Simulation summary

| crystal | method | O2 dissociation barrier [eV] | energy change on dissociative chemisorption of O2 [eV] | work function of the surface before the arrival of O2 [eV] |
|---|---|---|---|---|
| O2 on the (110) face of niobium with 3/8 of a monolayer of O adatoms at sites away from the pair | the mean of r2SCAN and BEEF-vdW | 0.00 | -9.35 | 4.69 |